Formula	Space group	Case	Functional	Remark	Density of states within about 0.2 eV of the Fermi level [states/eV per atom]
hexagonal SrRh$_2$(10$\bar{1}$0) slab	P6$_3$/mmc	14.0 Å thick film	r²SCAN+SOC	-	1.061
tetragonal Au$_2$AgZn(110) slab	P4/mmm	4.2 Å thick film	PBEsol	doubtful	0.232